Computed values

Crystal & Space group & Theory & Result \\
\hline
SiAsH & R3m & r2SCAN+D3(BJ) & crystal density 3.007 g/cm^3; mean NN distance 1.775 Å; a 3.658 Å; mean As-site bond distance (CN = 3) 2.359 Å \\
ordered In0.25Al0.75Sb & P-4m2 & PBEsol & crystal density 4.636 g/cm^3; mean NN distance 2.692 Å; a 4.426 Å; length of lattice vector c 12.48 Å; mean In-site bond distance (CN = 4) 2.794 Å \\